Calculated properties

## tetragonal ordered MgTe$_{0.2}$Se$_{0.8}$ (#119), vacancy-mediated Mg self-diffusion, ion charge: 2, path: the easiest
r2SCAN+rVV10 on a learned potential's paths results
migration energy ΔE$_{m}$: 0.42 eV

## monoclinic ZrO$_{2}$, Ar$_\text{i}$ diffusion, net charge 0
HSE06 results
remark: this method missed its lab check
ΔE$_{m}$ for migration in the (1 0 0) plane: 2.25 eV

## wurtzite AlN (#186), Zr$_\text{i}$ diffusion, doubly positive
r2SCAN results
ΔE$_{m}$ for migration in the (0 0 1) plane: 2.11 eV
upper limit of the migration energy for three-dimensional diffusion: 2.55 eV

## zincblende InP, Ta$_\text{i}$ diffusion, net charge +4, unpaired electrons: 1
RPA+ on HSE06's orbitals results
E$_{mig}$ for diffusion in three dimensions: 1.83 eV

## zincblende AlAs (#216), O$_\text{i}$ diffusion, net charge 0
HSE06 results
remark: The program warned of excitonic_instability at the lowest form or on the highest hop, so an electronic state may not be the lowest
barrier to long-range migration in three dimensions: 1.63 eV

## zincblende GaP, Si$_\text{i}$ diffusion, net charge 0
HSE06 results
E$_{mig}$ for diffusion in three dimensions: 0.94 eV

## SnO2, Mo migration by the interstitial mechanism, rutile, charge +3, unpaired electrons: 3
RPA+ on r2SCAN's orbitals results
remark: At the lowest form or the saddle a carrier is only weakly bound, and spreads over much of the supercell; If the spin changes on the way, to 1 unpaired electrons, the barrier in r2SCAN could be as low as 1.38 eV; If the spin changes on the way, to 1 unpaired electrons, the barrier in HSE06 could be as low as 1.51 eV; r2SCAN's gap at that k-point is only 0.22 eV in one structure, and the RPA is unsure at small gaps; r2SCAN's own value at that k-point differs by 0.91 eV from that with the cell's usual sampling, so the defect's levels disperse or its state differs; this method missed its lab check
migration barrier along [1 0 0]: 1.88 eV

## BN, W migration by the interstitial mechanism, zinc-blende, charge +2
RPA+ on r2SCAN's orbitals results
remark: this method missed its lab check
E$_{mig}$ for diffusion in three dimensions: 2.06 eV

## LaAlO3, Cl migration by the interstitial mechanism, rhombohedral, charge -1
RPA+ on r2SCAN's orbitals results
remark: The lowest form's or the saddle's largest moves, in the smaller cell and then in HSE06, add up to over 0.8 Å, so HSE06's value is less sure; this method missed its lab check
E$_{mig}$ for diffusion in three dimensions: 1.04 eV

## ZnO, F migration by the interstitial mechanism, wurtzite, charge -1
RPA+ on HSE06's orbitals results
remark: this method missed its lab check
ΔE$_{m}$ for migration in the (0 0 1) plane: 0.85 eV

## tetragonal SnO, Fe$_\text{i}$ diffusion, singly positive, unpaired electrons: 3
HSE06 results
remark: this method missed its lab check
ΔE$_{m}$ for migration in the (0 0 1) plane: 0.44 eV

## tetragonal SrTiO$_{3}$ (#140), Sn$_\text{i}$ diffusion, net charge +4
r2SCAN results
barrier to long-range migration in three dimensions: 2.06 eV